r2SCAN predicts that an O atom (bonded to 2 Ga and 1 Zn; 2.54 Å from the defect) at an O vacancy holding one H (charge -1; as H on metal; the missing O was bonded to 2 In and 2 Ga; nearest metals Ga at 1.8 Å, Ga at 2.2 Å, In at 2.3 Å, In at 2.3 Å and Ga at 3.4 Å) in amorphous multicomponent oxide with In, Ga and Zn cations in a mole ratio of 4:1:1 (remark: not checked against measurements; a learned potential made the glass; the structure isn't a minimum in HSE06; it may ionize in a larger cell; metals trap two of the electrons, and in HSE06 such forms are almost never as stable as charge +1; without the cell's charged background, about 0.2 eV higher per unit of positive charge; with the core hole its sign may differ) has an initial-state O 1s binding-energy shift (relative to its element's mean in the defect-free film) of -0.22 eV and an initial-state O 1s binding-energy shift (relative to the same atom without the defect) of -0.02 eV.
PBEsol on r2SCAN geometries gives As on Al's site at the top of the slip by 1/6[11-2] on (111) in Al (Fm-3m) (remark: not checked against measurements) a segregation energy (on the site nearest the fault plane, negative if bound) of -0.137 eV.
r2SCAN+rVV10 predicts that the etch step (*Ge)2GeCl2 → the surface without it + GeCl2(g) (GeCl2 leaving; once the site has reacted with 1 HCl) on Ge(100)-(2×1) passivated with one Cl per dimer atom (two per dimer) (surface area of 1.28 nm² per cell) (remark: this method missed its lab check on barriers; a lower path may exist; includes the strain of a crowded layer) has an activation barrier of 1.48 eV, a reverse barrier (from an intermediate) of 0.64 eV and an overall barrier (largest rise from any state to a later one, desorption included) of 1.83 eV.
optB88-vdW//rev-vdW-DF2 gives c-CCH(O)CH₂CH₂CCHCH₂CH₂/Rh(111) (remark: the same calculation in rev-vdW-DF2 missed its lab check) a formation energy (against H2O(g), CH4(g) and H2(g)) of 7.16 eV.